C (space group Fd-3m), Al on C's site at the Lomer edge dislocation, Burgers vector 1/2⟨110⟩, line along ⟨110⟩, glide plane (001), core structure: 5/7 ring, one defect per 10.1 Å of line
functional: HSE06 on r2SCAN geometries
remark: not checked against measurements; the crystal between the cell's cores is strongly sheared
equilibrium charge state q at the dislocation core for E_F = E_VBM + E_g/2: -1 e
ground-state charge of the defect in bulk material away from the dislocation, E_F at the middle of the band gap: -1 e
(0/-1) transition level above the bulk valence band maximum for the defect at the dislocation core: 1.02 eV
ε(+1/0) − E_VBM in the bulk: 0.08 eV
ε(0/-1) − E_VBM in the bulk: 0.92 eV